Computed values

| Formula | Functional | Remark | Pressure (p) [GPa] |
|---|---|---|---|
| C63Si37 glass (mass density 2.143 g cm⁻³) | r2SCAN+rVV10 | a learned potential made the glass | -4.7 |
| C0.95H0.05 glass (mass density 2.440 g cm⁻³) | r2SCAN+rVV10 | a learned potential made the glass | 4.9 |
| amorphous Si63N37 at 2.482 g/cm³ | r2SCAN+rVV10 | a learned potential made the glass | -3.9 |
| C0.5H0.5 glass (mass density 1.738 g cm⁻³) | r2SCAN+rVV10 | a learned potential made the glass | 8.2 |
| Si0.79H0.21 glass (mass density 2.191 g cm⁻³) | r2SCAN+rVV10 | a learned potential made the glass | 2.8 |
| C5N36Si59 glass (mass density 2.618 g cm⁻³) | r2SCAN+rVV10 | a learned potential made the glass | -3.8 |
| Si0.67C0.06N0.07H0.2 glass (mass density 2.205 g cm⁻³) | r2SCAN+rVV10 | a learned potential made the glass; the alloy has partly unmixed | 1.0 |
| Si75C17O8 glass (mass density 2.451 g cm⁻³) | r2SCAN+rVV10 | a learned potential made the glass | -2.9 |
| B54N46 glass (mass density 2.716 g cm⁻³) | r2SCAN+rVV10 | a learned potential made the glass | -2.3 |
| Si0.67H0.33 glass (mass density 1.836 g cm⁻³) | r2SCAN+rVV10 | a learned potential made the glass; the alloy has partly unmixed | 0.2 |
| amorphous Si46N33H21 at 2.543 g/cm³ | r2SCAN+rVV10 | a learned potential made the glass | 2.1 |
| amorphous C55B40H5 at 2.449 g/cm³ | r2SCAN+rVV10 | a learned potential made the glass | 5.0 |